{"formula": "beta-Si₃N₄", "case": "point defect Vac_N, in its lowest form at each charge", "xc": "DD-r2SCAN", "remark": "its two charges lie on unlike sites or axes; not checked against measurements", "(0/-1) CTL above the VBM [eV]": 3.70, "rate of change with pressure of E_T − E_V for the (0/-1) level [meV/GPa]": -6, "linear pressure coefficient of E_CBM − ε(0/-1) [meV/GPa]": 20}
{"formula": "zinc-blende BP", "case": "point defect Tiᵢ", "xc": "r2SCAN with HSE06 band edges", "remark": "a lower state may be missing; less sure for a partly filled d or f shell", "(+2/+1) CTL above the VBM [eV]": 0.42, "(+2/+1) CTL below the CBM [eV]": 1.54, "(+1/0) CTL above the VBM [eV]": 1.35, "(+1/0) CTL below the CBM [eV]": 0.61, "(0/-1) CTL above the VBM [eV]": 1.74, "(0/-1) CTL below the CBM [eV]": 0.22}
{"formula": "C", "sg": "Fd-3m", "case": "interstitial W", "xc": "G₀W₀@r2SCAN + r2SCAN relaxation energies", "remark": "a lower state may be missing; not converged with the cell's size; spin-orbit coupling matters here, and is left out; less sure for a partly filled d or f shell; a charge may not be stable; an unsure finite-size correction; the host's gap may be too narrow; not checked against measurements", "(+2/+1) CTL above the VBM [eV]": 0.14}
{"formula": "Mo substituting for Te beside an empty Te site in the other Te sublayer of an unsupported 2H-MoTe₂ monolayer", "xc": "r2SCAN+rVV10", "remark": "such values missed their lab check", "(0/-1) CTL above the VBM [eV]": 0.92, "(0/-1) CTL below the CBM [eV]": 0.26, "vacuum-referenced (0/-1) charge transition level [eV]": -4.16, "(-1/-2) CTL above the VBM [eV]": 1.34, "(-1/-2) CTL below the CBM [eV]": -0.17, "vacuum-referenced (-1/-2) charge transition level [eV]": -3.73}
{"formula": "free-standing 2H-MoS₂ monolayer with Au at the Mo site", "xc": "r2SCAN+rVV10", "remark": "such values missed their lab check", "(+2/+1) CTL above the VBM [eV]": -0.60, "(+2/+1) CTL below the CBM [eV]": 2.37, "vacuum-referenced (+2/+1) charge transition level [eV]": -6.76, "(+1/0) CTL above the VBM [eV]": 0.35, "(+1/0) CTL below the CBM [eV]": 1.41, "vacuum-referenced (+1/0) charge transition level [eV]": -5.81}
{"formula": "O adatom on free-standing monolayer SnSe (puckered)", "xc": "rev-vdW-DF2", "remark": "a carrier spreads over the cell; the same atoms are lower as another defect; one charge is never the lowest in HSE06 (negative U); such values missed their lab check", "(0/-1) CTL above the VBM [eV]": 0.72, "(0/-1) CTL below the CBM [eV]": 0.29, "vacuum-referenced (0/-1) charge transition level [eV]": -3.81}
{"formula": "ZnInGaO₄", "sg": "#160", "case": "point defect As_O, on the 3a site with 1 Ga + 3 Zn neighbours at a mean 1.98 Å", "xc": "r2SCAN with HSE06 band edges", "remark": "the host's gap may be too narrow; this method missed its lab check", "(0/-1) CTL above the VBM [eV]": 2.63, "(0/-1) CTL below the CBM [eV]": 0.40}
{"formula": "c-BAs", "case": "point defect Fᵢ", "xc": "G₀W₀@r2SCAN + r2SCAN relaxation energies", "remark": "a lower state may be missing; a charge may not be stable; not converged with the cell's size; not checked against measurements", "(+1/0) CTL above the VBM [eV]": 0.94}
{"formula": "α-AlF₃", "case": "point defect As_F", "xc": "G₀W₀@r2SCAN + r2SCAN relaxation energies", "remark": "an unsure finite-size correction; the host's gap may be too narrow; not converged with the cell's size; not checked against measurements", "(+4/+3) CTL above the VBM [eV]": 4.85, "(+3/+2) CTL above the VBM [eV]": 5.18, "(+2/+1) CTL above the VBM [eV]": 6.18}
{"formula": "monoclinic HfO₂", "case": "point defect P_O, on the O site with 3 Hf neighbours at a mean 2.08 Å, net spin 1 μB at charge 0 and 0 μB at charge -1", "xc": "HSE06", "remark": "one charge is never the lowest (negative U)", "(0/-1) CTL above the VBM [eV]": 3.26, "(0/-1) CTL below the CBM [eV]": 2.46}
{"formula": "sinoite (Si₂N₂O)", "case": "point defect Zn_Si, in its lowest form at each charge", "xc": "DD-r2SCAN", "remark": "not checked against measurements", "(-1/-2) CTL above the VBM [eV]": 2.86, "rate of change with pressure of E_T − E_V for the (-1/-2) level [meV/GPa]": 18, "linear pressure coefficient of E_CBM − ε(-1/-2) [meV/GPa]": 45}
{"formula": "Ta₃N₅", "sg": "#63", "case": "point defect P_N, on the 8f site with 4 Ta neighbours at a mean 2.12 Å", "xc": "DD-RSH-CAM", "remark": "an unsure finite-size correction", "(+6/+4) CTL above the VBM [eV]": 1.45, "(+6/+4) CTL below the CBM [eV]": 0.85}